{"formula": "a-SiO2 (4.1 OH/nm²)", "case": "reacted Hf(OEt)4 (split into C6H15HfO3 (on O) and C2H5O (on Si)), surface coverage 0.34 nm⁻²", "xc": "r2SCAN on r2SCAN+rVV10 geometries", "remark": "one small patch, and a learned potential made the glass; the surface is metastable, as it has a lower form; other products may be lower", "vacuum level with the adsorbate relative to that of the adsorbate-free surface [eV]": -0.19}